First-principles data

C at the Σ9 (114)[1-10] symmetric tilt grain boundary in fcc Ir, 0.8 solute atoms per nm² by RPBE (remark: the same calculation in r2SCAN missed its lab check; a lower structure may exist) => segregation energy at the most favorable segregation site, referenced to the lowest-energy bulk Ir site (negative means segregation is favorable) -1.55 eV